Simulation summary

| Compound | System | Method | Remark | Result |
|---|---|---|---|---|
| a-Al2O3 functionalized with OH at 7.2 groups/nm² | surface O atom (bonded to H and 2 Al; donating an H bond to O; 2.5 Å below the adsorbate-free surface's top heavy atom) beside reacted CF3COOH (split into C2F3O2 (on Al) and H (on O)), areal coverage of 0.90 per square nanometer | r2SCAN on r2SCAN+rVV10 geometries | one small patch, and a learned potential made the glass; the surface is metastable, as it has a lower form; other products may be lower | ground-state Bader charge of O -1.56 e; QTAIM charge of O in the presence of the core hole, including the hole's charge -0.91 e |
| SiO2(0001) (α-quartz, 9.7 geminal silanols/nm²) | O atom (bonded to C and Al; accepting an H bond from O) of intact adsorbed AlMe2(OiPr), areal coverage of 0.70 per square nanometer | r2SCAN on r2SCAN+rVV10 geometries | - | ground-state Bader charge of O -1.37 e; QTAIM charge of O in the presence of the core hole, including the hole's charge -0.79 e; number of electrons gained by the adsorbate on core-hole formation from Bader analysis, which overestimates the charge transfer 0.12 |
| hydroxylated m-HfO2(-111) slab with 2.3 singly coordinated and 2.3 bridge-bonded OH groups per nm² of surface | surface O atom (bonded to 2 Hf, and to Ru of the adsorbate; 0.7 Å below the adsorbate-free surface's top heavy atom) beside the adsorbed product of the step O-H* + RuCp2 → O-Ru(C5H5)* + CpH, areal coverage of 0.76 per square nanometer | r2SCAN on r2SCAN+rVV10 geometries | the product may have lower forms | ground-state Bader charge of O -1.20 e; QTAIM charge of O in the presence of the core hole, including the hole's charge -0.76 e |
| 0.5 ML O(3-fold hollow)/Mo(110)-(2×1) | surface O atom (bonded to 3 Mo, and to Al of the adsorbate; 0.2 Å above the adsorbate-free surface's top heavy atom; one of 2 alike) beside reacted AlMe2(OiPr) (split into C4H10AlO (on Mo and O) and CH3 (on Mo)), areal coverage of 0.89 per square nanometer | r2SCAN on r2SCAN+rVV10 geometries | other products may be lower | ground-state Bader charge of O -1.34 e; QTAIM charge of O in the presence of the core hole, including the hole's charge -0.87 e; range of initial-state O 1s core-level shifts among like atoms (max − min) 0.10 eV |